Calculated properties

HSEsol predicts that a two-dimensional (2D) nanosheet of Hf6Te5SeS6 (remark: doubtful: it includes the strain energy of another functional's geometry) has an energy of mixing from HfSeS and HfTeS as such sheets of 0.042 meV/atom. HSEsol gives a sheet of Hf3TeSe2S3 (remark: doubtful: it includes the strain energy of another functional's geometry) an energy of mixing from HfSeS and HfTeS as such sheets of 0.565 meV/atom.